First-principles data

formula; space group; system; theory; remark; result; lab value
NaBe2Ge2; P4/nmm; -; GGA-PBE; -; mean atomic volume 16 Å^3/atom; -
ordered InSe0.5S0.5; -; isolated sheet; HSE06@PBE; -; calculated lowest direct band-gap energy E_dir 2.549 eV; -
Ag2ClBr; P4/mmm; -; GGA-PBE; -; relative energy vs. R-3m ordering 1.937 meV/atom; -
ordered Zr0.25Ti0.75Si; Pm; +3% biaxial strain in the (100) plane, other dimensions held; DFT-LDA; -; density of states within about 0.4 eV of the Fermi energy 0.435 states/eV per atom; -
BAlSb2; P-4m2; +2.4% uniaxial strain along [110], other dimensions held; MACE-MPA-0 (machine-learned potential); without LO-TO splitting; maximum zone-center phonon frequency (no LO-TO splitting) 398 1/cm; -
Cu3Pt2Co3; P4mm; -; DFT-LDA; -; "density of states within about 0.2 eV of the Fermi energy 0.913 states/eV per atom; spin polarization ratio near the Fermi energy -51.52 %; largest local spin magnetic moment μ_spin 1.644 μ_B"; -
wurtzite AlN; P63mc; -1% uniaxial strain along [0001]; HSE03; -; calculated lowest direct band-gap energy E_dir 5.278 eV; unstrained AlN (2H wurtzite, P63mc): band gap = 6.3 eV (direct)
SnAlCu6; Pmm2; -; PET-OMAD-S (machine-learned potential); -; mean atomic volume 13 Å^3/atom; -
PbGe5C6; P3m1; -; PET-MAD-S 1.6 (machine-learned potential); -; lowest zone-center optical phonon frequency (negative if imaginary) 59.84 1/cm; -
Br2Cl3F3; Cm; -3.6% uniaxial strain along [010]; DFT-LDA; doubtful: it relaxed to a cell whose proportions differ from the given one's by over 8%; mean atomic volume 18 Å^3/atom; -
AlIn2P3; P3m1; -; GGA-PBE; -; harmonic mean of the directional hole effective masses 0.215 m0; -
MoGeC2; P3m1; +3% uniaxial strain along [0001]; GGA-PBEsol; -; "a 3.162 Å; unit cell dimension c 11.48 Å; density ρ 6.438 g/cc; ⟨dNN⟩ 1.992 Å; smallest first-neighbour distance of molybdenum 2.011 Å; longest Mo bond length in the first coordination shell 2.106 Å"; -